At the MGGAC level, B7NP6 in I-4m2, No. 119 shows a mean electron mass of 0.35 electron masses.
At the AK13 level, ZrSn3S7Se in P3m1, No. 156 shows a mean electron mass of 0.88 electron masses.
At the r2SCAN meta-GGA level, Sb3AsN4O4 in P1, No. 1 shows a mean electron mass of 0.49 electron masses.
At the DFT (PBEsol) level, BaGe2O5 in P-1 shows a mean electron mass of 0.32 electron masses.
According to DFT (PBEsol), KCuS in Cmcm, No. 63 has a mean electron mass of 0.51 electron masses.
At the DFT (PBEsol) level, BeSiBiSb in Cc, No. 9 (remark: doubtful: the gap is so narrow that the bands may be inverted) shows a mean electron mass of 0.29 electron masses.
According to EV93, PbMgCd2TeSSe2 in P1 has a mean electron mass of 0.35 electron masses.
At the DFT-LDA level, SnB2TiO6 in R-3, No. 148 (remark: doubtful) shows a mean electron mass of 1.79 electron masses.
According to r2SCAN meta-GGA, ScAlB2N4 in Pm, No. 6 has a mean electron mass of 1.90 electron masses.
According to DFT-LDA, HgSbO2F in P2_1/m, No. 11 has a mean electron mass of 1.11 electron masses.
According to DFT-LDA, MgCN2 in R-3m, No. 166 (at 16 GPa) has a mean electron mass of 0.91 electron masses.
At the DFT (PBEsol) level, Mg2LiInS4 in I-42m shows a mean electron mass of 0.30 electron masses.
According to LDA (VWN), YCuOTe in P4/nmm, No. 129 has a mean electron mass of 1.35 electron masses.
According to MS-PBEl, Li2ZnGeS2Se2 in C2, No. 5 has a mean electron mass of 0.26 electron masses.
At the r2SCAN+D4 level, Cu2GaAlO4 in P-6m2 shows a mean electron mass of 0.70 electron masses.
At the r2SCAN meta-GGA level, Sr3CaCl4Br4 in Cm, No. 8 shows a mean electron mass of 0.39 electron masses.
According to DFT (PBEsol), Ca3BSbO3 in P63/mmc has a mean electron mass of 0.71 electron masses.
According to r2SCAN meta-GGA, Sr2H3F in Pn-3m, No. 224 has a mean electron mass of 0.55 electron masses.
At the DFT-LDA level, In2Ga2SSe3 in Pm, No. 6 shows a mean electron mass of 0.10 electron masses.
At the DFT (PBEsol) level, Sr2CaO2ClBr in I4mm shows a mean electron mass of 0.33 electron masses.
At the r2SCAN meta-GGA level, BaPtWO6 in P312 (remark: doubtful) shows a mean electron mass of 2.36 electron masses.
According to MVS, TiSi5C6 in P3m1, No. 156 has a mean electron mass of 0.54 electron masses.
At the r2SCAN meta-GGA level, BiSbO4 in I4_1/a, No. 88 shows a mean electron mass of 0.72 electron masses.
At the r2SCAN meta-GGA level, SrCu2Se2 in I4/mmm, No. 139 (remark: doubtful) shows a mean electron mass of 0.15 electron masses.